HSE06 predicts that a substitutional lead impurity at the silicon site (Pb_Si) in α-quartz SiO2 (charge +1, spin 1/2, about C1 symmetry, nucleus: Pb with 4 O at 1.97 to 2.21 Å, part of the defect, 2.21 Å from the atom with the most spin) (remark: HSE06, which gave the structure, may spread the hole too far; the isotropic part lacks core polarization) has a principal ²⁰⁷Pb hyperfine value (smallest in size) of -31.6 MHz, a principal ²⁰⁷Pb hyperfine value (middle in size) of -35.8 MHz and a principal ²⁰⁷Pb hyperfine value (largest in size) of -77.2 MHz.